[GGA-PBE] trigonal SnMoS₃Se in P3m1, #156 (remark: doubtful): D(E) averaged from about 0.2 eV below to about 0.2 eV above E_F = 0.187 states/eV per atom